Calculated properties

[HISS] Al2C2CrTa3 in P3m1, trigonal, neutral chromium on the aluminum site (12-fold site), periodic cell with 32 atoms: DOS within ~0.4 eV of EF = 0.222 states/eV per atom, spin polarization P close to the Fermi level = 7.00 %, net spin magnetization integrated over the cell = 12.52 μB, largest atomic spin magnetic moment = 3.835 μB
[r2SCAN] Ca6Mg2Sr in P4/mmm, tetragonal, cadmium dopant on a calcium site (site 2 of 3), 1 out of 24: DOS within ~0.4 eV of EF = 0.998 states/eV per atom
[PBEsol] TiMo2RuN4 in P-3m1, F substituting for N (next to 3 Mo and 3 Ru), 1 in 16: DOS within ~0.4 eV of EF = 0.548 states/eV per atom
[r2SCAN] TiNiCuZn in F-43m, Fe substituting for Cu, 1 in 8: DOS within ~0.4 eV of EF = 0.628 states/eV per atom
[HSE12s] DyTl3 in Pm-3m, cubic (remark: doubtful: the cells may be in different spin or electronic states, so their differences needn't come from the stated change): DOS within ~0.4 eV of EF = 0.938 states/eV per atom, spin polarization P close to the Fermi level = -53.06 %, largest atomic spin magnetic moment = 4.265 μB
[HSE06] Sn3Ti5 in P63/mcm, hexagonal, bismuth dopant on a tin site, 1 out of 12: DOS within ~0.4 eV of EF = 0.527 states/eV per atom
[r2SCAN] Pd4Sn in Fdd2, orthorhombic, neutral palladium vacancy defect (13-fold site), periodic cell with 30 atoms: DOS within ~0.4 eV of EF = 0.555 states/eV per atom
[MVS] Co5Rh2 in R-3m, rhombohedral, iridium dopant on a cobalt site (site 1 of 3), dopant: Ir, 5%: DOS within ~0.4 eV of EF = 0.988 states/eV per atom, spin polarization P close to the Fermi level = -62.41 %, net spin magnetization integrated over the cell = 41.69 μB, largest atomic spin magnetic moment = 2.021 μB
[SOGGA] MoNbTa2W6 in Amm2, orthorhombic: DOS within ~0.4 eV of EF = 0.466 states/eV per atom
[PBEsol] B2Rh5Sc2Ti in P4/mbm, tetragonal, tantalum dopant on a scandium site, 1 out of 8: DOS within ~0.4 eV of EF = 0.391 states/eV per atom
[SCAN+rVV10] Al2SeTeZr2 in P4mm, tetragonal: DOS within ~0.4 eV of EF = 0.641 states/eV per atom
[PBEsol] La2ScPdO6 in C2/m: DOS within ~0.4 eV of EF = 0.247 states/eV per atom
[LDA] Nb2Pt3S6Se4 in P3m1, trigonal: DOS within ~0.4 eV of EF = 0.316 states/eV per atom
[r2SCAN] Ga2In3Rh8Ti2Zn in I4/mmm, tetragonal: DOS within ~0.4 eV of EF = 0.424 states/eV per atom, mixing enthalpy with respect to P4/mmm TiRh4Zn2Ga and P4/mmm TiRh4In2Ga = -4.843 meV per atom
[HSE12s] HfCoAl5 in P4/mmm: DOS within ~0.4 eV of EF = 0.256 states/eV per atom
[HSE06] AuIn3Sr2 in Cm, monoclinic, thallium dopant on an indium site (site 3 of 3), 1 out of 12: DOS within ~0.4 eV of EF = 0.396 states/eV per atom
[r2SCAN+SOC] Al2C3Ta2Ti3 in R-3m, rhombohedral, neutral aluminum on the titanium site (6-fold site), periodic cell with 40 atoms: DOS within ~0.4 eV of EF = 0.283 states/eV per atom
[r2SCAN] Cr6Ge6Sc in P6/mmm, hexagonal: DOS within ~0.4 eV of EF = 0.684 states/eV per atom
[rMS-RPBEl] Ba2PdPt3Zn4 in P-4m2, tetragonal: DOS within ~0.4 eV of EF = 0.334 states/eV per atom
[r2SCAN] Ag3F8V in C222, orthorhombic, neutral silver vacancy defect (2-fold site), periodic cell with 36 atoms: DOS within ~0.4 eV of EF = 0.353 states/eV per atom, spin polarization P close to the Fermi level = -51.09 %, net spin magnetization integrated over the cell = 1 μB, largest atomic spin magnetic moment = 0.180 μB
[BEEF-vdW] Hf3Ir5 in Pbam: DOS within ~0.4 eV of EF = 0.426 states/eV per atom
[LDA] In3SbTe2 in P-3m1, Se substituting for Te, 1 in 8: DOS within ~0.4 eV of EF = 0.371 states/eV per atom
[PBEsol] C5Hf3Ti2 in C2/m, monoclinic, silver dopant on a titanium site, 1 out of 6: DOS within ~0.4 eV of EF = 0.259 states/eV per atom
[PBEsol+SOC] tetragonal N3Nb4: DOS within ~0.4 eV of EF = 0.404 states/eV per atom